Computed values

r2SCAN+rVV10 predicts that a gain peak (mostly the bend of OH bonded to Hf and Si) in the infrared difference spectrum (after less before, reacting groups only, field normal to the surface, 20 cm-1 line width) of the step O-HfCl3* + H2 → O-HfHCl2* + HCl (earlier: HfCl4 binds at O-H and loses Cl as HCl) on α-cristobalite SiO<sub>2</sub>(101) surface with 4.9 single silanol groups per nm² (cell area 1.6 nm²) (remark: such values missed their lab check in r2SCAN+rVV10; the product may have lower forms) has a harmonic wavenumber of 1103 cm-1.